- aminated monoclinic HfO2(001), with 3.8 bridging NH2 and 3.8 bridging OH per nm², reaction [C6H5N]H* + HfCl4 → [C6H5N]HfCl3* + HCl at a full inhibitor layer of aniline (bound by aniline + NH2* → C6H6N* + NH3; 3.8 per nm²), less one molecule per cell,, 1.06 nm² cell: ωB97M-V//r2SCAN+rVV10 (remark: not checked against measurements; the slab has a lower form) reaction energy (from the separated reactants to the separated products) -0.77 eV